formula & system & theory & remark & quadrupole interaction constant C_Q of the ⁷¹Ga nucleus [MHz] \\
\hline
InGaZnO₄ in a low-density amorphous state at 5.24 g/cm³ & Ga atom (bonded to 4 O at 1.82 to 1.89 Å) (the 2nd highest in coupling of 3 such), no defects, quench #7 & r2SCAN with semicore states & such values missed their lab check; a learned potential made the glass & 21.1 \\